| crystal | space group | functional | volume [Å³/atom] |
|---|---|---|---|
| InSn | P63/mmc, #194 | revTPSS | 28.2 |
| Cd2MgSe3 | I-4m2, #119 | DFT (PBEsol) | 27.5 |
| Sc5BN6 | P3m1, #156 | SevenNet-0 (machine-learned potential) | 13.4 |
| GeSi5 | P2/m, #10 | r2SCAN meta-GGA | 20.5 |